crystal, system, method, remark, result
SiO2 on (110) silicon (model 2), "Si dangling bond (backed by three Si, a centre of the Pb family) near the interface, 2.2 Å into the Si from interface 2", HISS, one site in one model; the same calculation in HSE06 failed its lab check, "ε(+1/0) − E_VBM, Si 0.32 eV; ε(0/-1) − E_VBM, Si 1.17 eV"
Si dangling bond back-bonded to two Si and one O near the interface of the HfO2/SiO2/Si(001) stack, "0.6 Å into the Si from interface 1, the upper (001) face of Si against SiO2", HSE06 hybrid DFT, one site in one model; one charge is only metastable; this method failed its lab check, "ε(0/-1) − E_VBM, Si 1.35 eV; distance of the (0/-1) trap level below E_C of Si -0.23 eV; (0/-1) charge transition level above the VBM of amorphous SiO2 5.31 eV; trap level (0/-1) below E_C of a-SiO2 2.16 eV; (0/-1) charge transition level above the VBM of amorphous HfO2 4.55 eV; trap level (0/-1) below E_C of a-HfO2 1.00 eV"